Q: What does PBEsol+DMFT give for a film, in (010) orientation, of TaIr2 (t ≈ 12 Å, outermost Ir atoms replaced with Rh)?
A: The theoretical band gap is 0.0 eV.